Computed values

Q: What does HSE06 give for a nearest-neighbor N_As–V_Ga pair in GaAs (gallium arsenide) (charge -2, spin 1/2, about C1 symmetry, nucleus: As with 3 Ga at 2.43 to 2.47 Å, 3.52 Å from the atom with the most spin)?
A: The eQV_zz/h at the ⁷⁵As nucleus is 42.7 MHz, the quadrupole asymmetry parameter is 0.45, the integrated spin magnetization in the atom's Voronoi volume is 0.232 electrons, the s contribution to the site's PAW-sphere spin magnetisation is 0.019 electrons and the l = 1 component of the spin population in the atom's PAW sphere is 0.116 electrons.